DFT results

Calculations on CaPb [P4/mmm, #123] with r2SCAN+rVV10 yield a calculated electronic band gap of 0.00 eV.